Calculated properties

HISS gives a vacant Ge site near the boundary between GeO2 and a Ge(001) substrate (d = 7.9 Å into Ge from interface 1, 4 bonded Ge neighbours) (remark: one site in one model; not converged with the cell's size; the same calculation in HSE06 missed its lab check) an effective Hubbard correlation energy U of the defect at charge 0 of 0.34 eV, an effective Hubbard correlation energy U of the defect at charge -1 of 0.25 eV and an effective Hubbard correlation energy U of the defect at charge -2 of 0.39 eV.

HISS predicts that the C interstitial near the Al2O3/4H-SiC(0001) interface (1.1 Å into amorphous Al2O3 from interface 1 (Si face, (0001), of 4H-SiC), bonded to 1 Al + 2 O at charge +2 and to 3 Al + 1 O at charge -2) (remark: one site in one model; includes a wider rearrangement of the stack; its depth differs with its charge; the same calculation in HSE06 missed its lab check) has an effective Hubbard correlation energy U of the defect at charge 0 of 1.16 eV.

HSE06 hybrid DFT gives interstitially incorporated Ge close to where the HfO2/SiO2 stack meets a strained Si0.75Ge0.25(001) layer pseudomorphic to Si (7.0 Å into the Si0.75Ge0.25 from interface 4, the lower (001) face of Si0.75Ge0.25 against SiO2, bonded to 2 Ge + 4 Si at charge +2, bonded to 3 Si at charge -2) (remark: one site in one model; not converged with the cell's size; this method missed its lab check) an effective Hubbard correlation energy U of the defect at charge -1 of 0.24 eV.

r2SCAN meta-GGA predicts that interstitial O near the Al2O3/Ge(001) interface (1.5 Å into the Ge from interface 2, the lower (001) face of Ge against Al2O3, bonded to 2 Ge at charge 0, bonded to 1 Al + 2 Ge at charge -2) (remark: one site in one model; not converged with the cell's size; the same calculation in HSE06 missed its lab check) has an effective Hubbard correlation energy U of the defect at charge -1 of -0.58 eV.